First-principles data

1. cubic scandium nitride (ScN) [No. 225], in tension along [100], other stresses relaxed: PBEsol (remark: past the first instability in r2SCAN) true stress in tension at 20% strain 24.7 GPa, true stress in tension at 22.5% strain 24.3 GPa, true stress in tension at 25% strain 23.8 GPa
2. Si-CH3-capped amorphous SiO2 with 4.1 groups per nm², one impact of a neutral 25 eV Ar atom, incident along the normal, on a line that passes 0.98 Å from H 1.2 Å above the top and 1.54 Å from H 1.4 Å above the top, slab at 0 K: r²SCAN molecular dynamics (remark: not checked against measurements; the total energy wasn't well conserved; one trajectory, not a mean; a learned potential made the glass) exit energy of the reflected Ar 1.14 eV, reflected Ar energy as a percentage of its incident energy 4.6 %
3. amorphous In-Ga-Zn oxide (In:Ga:Zn = 2:3:1), In atom (bonded to 6 O; to 5 O without the defect; 3.43 Å from the defect) at an O vacancy holding one H (charge +1; as H on metal; the missing O was bonded to 1 In, 2 Ga and 1 Zn; nearest metals Ga at 1.8 Å, Zn at 2.2 Å, In at 2.4 Å, Ga at 3.1 Å and Zn at 3.5 Å): HSE06 on r²SCAN geometries (remark: such values missed their lab check, which had only other elements; a learned potential made the glass; includes a lasting rearrangement of the glass) ¹¹⁵In C_Q 262 MHz
4. CH3 adsorbed on Si-terminated tetragonal MoSi2(112) precovered with 3.6 (Cp) per nm², 1.65 nm² cell: rev-vdW-DF2 (remark: this method missed its lab check on clean surfaces; the search may have missed a lower arrangement of the layer) surface binding energy of the adsorbate, E_b (negative if bound) -2.29 eV
5. interstitial H in amorphous In-Sn oxide (In:Sn = 9:1), charge -1, with H bonded to In at 1.77 Å, In at 2.04 Å, and 2.43 Å from the nearest O: r²SCAN (remark: a learned potential made the glass; this method's wavenumbers just missed their lab check) frequency of the highest harmonic H mode 1736 1/cm, Bader charge of the hydrogen atom -0.44 e
6. aqueous-phase reaction of HF2⁻ with GeH2(GeH3)-GeH3 (Ge cluster model) that breaks the Ge-Ge bond, 2 further explicit waters, etchant at 1 mol/L, direct path with no adduct: ωB97M-V/SMD//B3LYP-D4 (remark: this method missed its lab check; the change with temperature is unreliable; a lower path may exist; ωB97M-V's barriers for Ge and SiGe are far above those from measured etch rates) largest free energy barrier at 80 °C measured from the reactants or any preceding minimum 153.8 kJ mol⁻¹, log10 of the per-bond transition state theory rate in s⁻¹ at 80 °C in 1 M etchant -9.9
7. one added water molecule (whole or as two hydroxyls) in amorphous In-Ga-Zn oxide (In:Ga:Zn = 1:4:1), at a site beside a void where it rests at charge 0 as two hydroxyls, with O bonded to Zn at 2.01 Å, Zn at 2.08 Å, In at 2.17 Å, and O bonded to Ga at 1.98 Å, Ga at 1.98 Å, Fermi level at the conduction band minimum, against water vapour: HSE06 (relaxed in HSE06) (remark: a learned potential made the glass; not checked against measurements, and a related check on crystals missed; without dispersion; one site in one model) formation energy in charge state 0 -0.14 eV
8. Ga_Ni in a-Ni50Ta50, mean over sites: RPBE on r²SCAN geometries (remark: not checked against measurements; a learned potential made the glass; only 2 sites gave a value) substitution energy with bulk Ga and bulk Ni as reference states 0.12 eV
9. WF6* + AlH2* → WF5* + AlH2F* on W(110): harmonic transition-state theory on optB88-vdW//rev-vdW-DF2 (remark: the same calculation in rev-vdW-DF2 missed its lab check on barriers; an adsorbed state has a lower form, perhaps behind a barrier; the path may rise further; only an estimate, as no saddle converged) log10 of the site-normalized forward rate constant in s⁻¹ at unit coverages, 200 °C 1.2, log10 of the site-normalized forward rate constant in s⁻¹ at unit coverages, 300 °C 3.1, log10 of the site-normalized forward rate constant in s⁻¹ at unit coverages, 400 °C 4.5
10. SiGe (F-43m) with Be on 1.56% of the Ge sites (3.7×10²⁰ cm⁻³), ordered alloy, periodic array of neutral dopants, at the undoped r2SCAN lattice, no spin-orbit coupling: LAK on r²SCAN geometries (remark: not checked against measurements) folding-corrected band slope dE/dk at the Fermi surface relative to the undoped band's 0.96, spectral weight of the band crossing E_F after unfolding 73 %, Be band character at E_F 4.4 %, replaced-atom character of the undoped band at the Fermi surface 0.9 %
11. Ru(0001) with a quarter monolayer of atomic oxygen adsorbed at hcp hollows in a (2×2) arrangement, Cl atom (bonded to Si; one of 2 alike) of intact adsorbed SiMeCl3, coverage 0.99 per nm²: RPBE ΔSCF on r²SCAN+rVV10 geometries (remark: its lab check passed, but had no case like this; at best metastable, as a reacted form is lower; the hole is probably overscreened in this small cell; a charge-transfer final state, so the main line may lie higher) Cl 2p3/2 binding energy (referenced to the Fermi level, calibrated to one measured line) 200.43 eV
12. bare Cu2O(111), reaction ZnEt2 → ZnEt* + Et* (dissociative adsorption), 1.24 nm² cell: r²SCAN+rVV10 (remark: the reference surface relaxed to a lower form) d(Zn–O) of the new bond in the product 1.93 angstrom, d(C–Cu) of the new bond in the product 1.92 angstrom
13. HfSiO4 [I41/amd], P on Si's site next to Ti on Hf's site, charge -1, spin 1, about Cs symmetry, nucleus: Ti with 7 O at 2.13 to 2.46 Å, part of the defect and with the most spin: DD-PBE0 on HSE06 geometries spin density integrated over the atom's Voronoi cell 1.747 electrons
14. elementary step Al(CH3)2I* → Al(CH3)2* + I* on D0₂₃-type ZrAl3(110) with Al termination: rev-vdW-DF2 transition-state Al–I bond length for the bond being broken 3.36 angstrom, magnitude of the TS imaginary frequency with the slab atoms held fixed 22 1/cm, net charge on the adsorbate at the saddle point (Bader partitioning) -1.12 e, zero-point vibrational energy correction to the forward reaction barrier -0.01 eV
15. amorphous Ga-Zn oxide (Ga:Zn = 2:1), O atom (neighbours Ga at 1.83 Å (which has 4 O), Ga at 1.86 Å (4 O), Ga at 1.89 Å (4 O)), defect-free, quenched sample 2, 1 eV broadening, energy scale calibrated to ZnO's measured peak: LAK with a full core hole on r²SCAN geometries (remark: not checked against measurements; a learned potential made the glass) O K-edge XANES peak cross-section (only peak) 1.36 Mb
16. GaN(0001) surface with 3/4 ML OH and 1/4 ML H2O atop Ga, after substitution of Br for 5.7 OH per nm², removal of one surface atom as GaBr3(g), 1.05 nm² cell: HSE06//r²SCAN+rVV10 (remark: not checked against measurements; a rebuilt layer, which a real surface needn't reach; an upper bound; the polar slab has an unscreened field; the starting surface has a lower form) E_rem, lowest value among the sites found, any ligands sourced from the surface 5.12 eV
17. zinc-blende GaAs [F-43m], Re on Ga's site, in its lowest form at each charge: r²SCAN one third of the trace of the isotropic elastic dipole tensor, Tr(P)/3, in the 0 charge state (positive if the defect expands the lattice) -0.3 eV
18. gaseous FeCpMe(CO), name: carbonyl(cyclopentadienyl)(methyl)iron: binary-encounter-Bethe (BEB) theory on G0W0 levels//ωB97X-D3(BJ) (remark: not checked against measurements) total electron-impact ionization cross section Q_ion(50 eV) 20.5 Å², total electron-impact ionization cross section Q_ion(70 eV) 22.1 Å², total electron-impact ionization cross section Q_ion(100 eV) 21.9 Å², total electron-impact ionization cross section Q_ion(200 eV) 18.2 Å², total electron-impact ionization cross section Q_ion(500 eV) 11.1 Å², total electron-impact ionization cross section Q_ion(1000 eV) 6.88 Å²
19. In-Ga-Zn oxide (amorphous, 3:2:1 metal atomic ratio), In atom (bonded to 5 O; 3.35 Å from the defect) at interstitial H (charge -1; as H on metal; nearest metals Ga at 1.6 Å, In at 2.3 Å, Zn at 2.7 Å, In at 2.8 Å and In at 3.3 Å): HSE06 on r²SCAN geometries (remark: such values missed their lab check, which had only other elements; a learned potential made the glass; usually not the lowest form at this charge) ¹¹⁵In C_Q 261 MHz
20. substitutional C on the Si sublattice at the Σ5 (210)/[001] STGB in fluorite NiSi2, one solute atom per 1.30 nm²: r²SCAN (remark: not checked against measurements; the cut leaves faces that lie above the crystal's plain ones) free-surface segregation energy from its most stable form, off the lattice sites beside an empty Si site, in bulk NiSi2 (negative if bound) (solute left where the cleavage finds it) -0.96 eV
21. Si0.5Ge0.5(100)-(2×1) slab whose dimer atoms each carry one Cl, O atom (in Cl2MoO2; bonded to Mo) of reacted MoO2Cl2 (turned into Cl3MoO2 (with Cl from the slab, on Si)), coverage 0.82 per nm²: PBEsol ΔSCF on r²SCAN+rVV10 geometries (remark: its lab check passed, but had no case like this; one random arrangement of the alloy; other products may be lower; less sure, as electrons probably drifted into a level that the hole pulls down) O 1s core ionization energy (relative to the vacuum level of the surface with no adsorbate, calibrated using one experimental peak) 536.81 eV
22. formation of COOH* and H* from HCOOH* on the Rh(111) slab with Cp preadsorbed at a surface density of 1.3 nm⁻², 1.57 nm² cell: harmonic transition-state theory on r²SCAN+rVV10//rev-vdW-DF2 (remark: the same calculation in rev-vdW-DF2 missed its lab check on clean surfaces' barriers; any barrier to entering the layer is left out; the slab's lower magnetic state isn't used) log10 γ (reaction probability per gas-phase collision with the surface, no blocking by the layer, 300 °C) 0.0
23. cubic boron arsenide, point defect N_As: r²SCAN with HSE06 band edges (remark: unreliable, as a larger cell changes the relaxation energy greatly) reorganization energy for hole capture by the q = -1 defect 0.51 eV, ⟨ħω⟩ (h⁺ capture, initial q = -1) 43 meV
24. a single Pt adatom on Au(100): r²SCAN+rVV10 shortest distance to an Au atom at the transition state of the lowest-barrier hop 2.52 angstrom, transition-state height above the clean surface's topmost atom, for the lowest-barrier hop 1.82 angstrom, Bader partial charge at the lowest-barrier hop's transition state -0.16 e, magnitude of the adatom's Hirshfeld magnetic moment (spin only) at the easiest hop's transition state 0.00 μB